Simulation summary

Calculations on NbIn2 in P4/mmm with r2SCAN meta-GGA yield a 4d-projected electron count per Nb site in the occupied bands of 4.4, a centre of gravity of the occupied Nb 4d states with respect to the Fermi energy of -1.88 eV, a 5s-projected electron count per In site in the occupied bands of 1.0, a centre of gravity of the occupied In 5s states with respect to the Fermi energy of -5.96 eV, a 5p-projected electron count per In site in the occupied bands of 2.0 and a centre of gravity of the occupied In 5p states with respect to the Fermi energy of -3.15 eV.
With r2SCAN meta-GGA, we obtain for Y3Ir2Cu in Pnma a 4d-projected electron count per Y site in the occupied bands of 2.0, a centre of gravity of the occupied Y 4d states with respect to the Fermi energy of -2.49 eV, a 5d-projected electron count per Ir site in the occupied bands of 8.2, a centre of gravity of the occupied Ir 5d states with respect to the Fermi energy of -2.48 eV, a 3d-projected electron count per Cu site in the occupied bands of 9.7 and a centre of gravity of the occupied Cu 3d states with respect to the Fermi energy of -3.47 eV.
Calculations on Zr3S in Cmcm with r2SCAN meta-GGA yield a 4d-projected electron count per Zr site in the occupied bands of 3.2, a centre of gravity of the occupied Zr 4d states with respect to the Fermi energy of -1.78 eV, a 3p-projected electron count per S site in the occupied bands of 4.4 and a centre of gravity of the occupied S 3p states with respect to the Fermi energy of -6.01 eV.
With r2SCAN meta-GGA, we obtain for Y2Cu2Al3 in C2/m a 4d-projected electron count per Y site in the occupied bands of 2.2, a centre of gravity of the occupied Y 4d states with respect to the Fermi energy of -1.94 eV, a 3d-projected electron count per Cu site in the occupied bands of 9.7, a centre of gravity of the occupied Cu 3d states with respect to the Fermi energy of -3.66 eV, a 3p-projected electron count per Al site in the occupied bands of 2.5 and a centre of gravity of the occupied Al 3p states with respect to the Fermi energy of -2.86 eV.
Calculations on LaSn5 in Immm with r2SCAN meta-GGA yield a 5d-projected electron count per La site in the occupied bands of 2.2, a centre of gravity of the occupied La 5d states with respect to the Fermi energy of -2.33 eV, a 4f-projected electron count per La site in the occupied bands of 0.2, a centre of gravity of the occupied La 4f states with respect to the Fermi energy of -1.03 eV, a 5s-projected electron count per Sn site in the occupied bands of 1.5 and a centre of gravity of the occupied Sn 5s states with respect to the Fermi energy of -6.99 eV.
Calculations on LaCo2B2N in I4/mmm with r2SCAN meta-GGA yield a 5d-projected electron count per La site in the occupied bands of 1.8, a centre of gravity of the occupied La 5d states with respect to the Fermi energy of -3.29 eV, a 4f-projected electron count per La site in the occupied bands of 0.3, a centre of gravity of the occupied La 4f states with respect to the Fermi energy of -2.27 eV, a 3d-projected electron count per Co site in the occupied bands of 7.9 and a centre of gravity of the occupied Co 3d states with respect to the Fermi energy of -1.56 eV.
With r2SCAN meta-GGA, we obtain for Mg2NiSn in P6_3/mmc a 3d-projected electron count per Ni site in the occupied bands of 9.1, a centre of gravity of the occupied Ni 3d states with respect to the Fermi energy of -2.16 eV, a 5s-projected electron count per Sn site in the occupied bands of 1.6, a centre of gravity of the occupied Sn 5s states with respect to the Fermi energy of -8.21 eV, a 5p-projected electron count per Sn site in the occupied bands of 3.8 and a centre of gravity of the occupied Sn 5p states with respect to the Fermi energy of -3.44 eV.
With r2SCAN meta-GGA, we obtain for ZrV2Mn3 in P4/mmm a 4d-projected electron count per Zr site in the occupied bands of 3.3, a centre of gravity of the occupied Zr 4d states with respect to the Fermi energy of -1.73 eV, a 3d-projected electron count per V site in the occupied bands of 3.9, a centre of gravity of the occupied V 3d states with respect to the Fermi energy of -1.73 eV, a 3d-projected electron count per Mn site in the occupied bands of 5.7 and a centre of gravity of the occupied Mn 3d states with respect to the Fermi energy of -2.51 eV.